H2 adsorbed on β-Si3N4(0001) with 6.0 OH and 6.0 NH per nm², carrying the product of Ru(dmbd)(CO)3 → Ru(dmbd)(CO)2* + CO (A = 1.50 nm² per cell) was studied in r2SCAN+rVV10 (remark: the slab has a lower form), where its shortest H–O distance between the molecule and the surface (H in the molecule, O in the surface) equals 2.69 Å and its total Bader charge of the adsorbed molecule equals 0.00 e.

NH3 adsorbed on a full inhibitor layer of (dimethylamino)trimethylsilane (bound by SiMe3(NMe2) + H* → SiC3H9* + C2H7N; 2.8 per nm²) on amorphous SiO$_2$ surface with an OH density of 4.1 nm⁻² (A = 1.45 nm² per cell) was studied in r2SCAN+rVV10 (remark: one patch of a glass that a learned potential made; the slab has a lower form), where its shortest H–O distance between the molecule and the surface (H in the molecule, O in the surface) equals 2.24 Å and its total Bader charge of the adsorbed molecule equals 0.00 e.

Within r2SCAN+rVV10, tetrakis(dimethylamido)titanium adsorbed on a full inhibitor layer of acetic acid (bound by AcOH + OH* → C2H3O2* + H2O; 4.1 per nm²), less one molecule per cell, on amorphous TiO$_2$ surface with an OH density of 4.1 nm⁻² (A = 1.46 nm² per cell) (remark: one patch of a glass that a learned potential made) is found to have a shortest H–O distance between the molecule and the surface (H in the molecule, O in the surface) of 2.42 Å, a Δz of the precursor's Ti from the undisturbed layer's top heavy atom, positive above it of 1.9 Å and a total Bader charge of the adsorbed molecule of 0.02 e.